Simulation summary

[r²SCAN molecular dynamics] initially clean Al(111) with 3.6 F atoms added per nm², recoil ejection of AlF from the surface, collective kick of the AlF unit (shared ligands in) along the surface normal, outward, 8 Al–Al and 1 F–Al bonds to the surface, Al at −3.72 Å relative to the highest atom, 0.83 nm² cell, 0 K, one 4.942 eV trajectory: force pulling the AlF fragment back toward the surface at 155.97 fs = 0.19 eV/Å, force pulling the AlF fragment back toward the surface at 208.27 fs = 0.08 eV/Å